Computed values

* bare (111)-oriented platinum surface, surface Pt atom (bonded to 9 Pt, and to N of the adsorbate; 0.1 Å above the adsorbate-free surface's top heavy atom; one of 3 alike) beside the adsorbed product of the step NH2* → NH* + H* (earlier: NH2 is adsorbed alone), surface coverage 0.94 nm⁻²: RPBE ΔSCF on r²SCAN+rVV10 geometries (remark: the program warned about the relaxation's electronic state; the product may have lower forms) core-level Pt 4f7/2 binding energy (from the Fermi level, calibrated to one measured line) 71.37 eV, core-level Pt 4f7/2 binding-energy shift (relative to the substrate's own line) 0.31 eV